Computed values

CoNiAs2 [Pmma, #51] by DFT (LDA) -> energy of formation -0.30 eV per atom
Pd2GeSi [Pmn21, #31] by DFT-PBEsol -> energy of formation -0.56 eV per atom
In3Ga3Sb5As [Cm, #8] by PET-MAD-S 1.6 (machine-learned potential) -> energy of formation -0.25 eV per atom
ZrSiC2 [R3m] by PET-OMat-S (machine-learned potential) -> energy of formation -0.01 eV per atom
Hf4PtS8Se2 [Cm, #8] by DFT-PBE (remark: doubtful: it includes the strain energy of another functional's geometry) -> energy of formation -1.31 eV per atom
La2CeIr9 [R3m, #160] by SCAN (remark: doubtful: it includes the strain energy of another functional's geometry) -> energy of formation -0.62 eV per atom
Mg2SnGeO6 [R3] by DFT-PBEsol -> energy of formation -2.20 eV per atom
WMoTe4 [C2/m, #12] by rev-vdW-DF2 -> energy of formation -0.16 eV per atom
Cd6Te4SSe [Cm, #8] by DFT-PBEsol -> energy of formation -0.43 eV per atom
HfZrS2Se2 [Cm, #8] by optB88-vdW -> energy of formation -1.61 eV per atom
orthorhombic ZnGeN2 [Pna21] by PBE+D3(BJ) (remark: doubtful: it includes the strain energy of another functional's geometry) -> energy of formation -0.26 eV per atom
Bi2Sb2Te5Se [Cm, #8] by MACE-MPA-0 (machine-learned potential) -> energy of formation -0.24 eV per atom